formula, system, functional, remark, result
gaseous IrH(chd), "name: (1,3-cyclohexadiene)hydridoiridium", ωB97M-V//ωB97X-D3(BJ), -, Ir 5d share of the orbital emptied by vertical ionization 91 %; Ir 6s share of the orbital emptied by vertical ionization 4 %; root-mean-square radius of the orbital emptied by vertical ionization 1.2 Å
180° wall between polar domains on the (11-20) plane of wurtzite Al0.333Sc0.333Ga0.333N, "a-plane (armchair) inversion domain boundary, one random occupation of 240 lattice sites", r²SCAN+rVV10, not checked against measurements, "wall energy 215 mJ/m²; mean barrier for the wall to move one step, held flat 199 mJ/m²"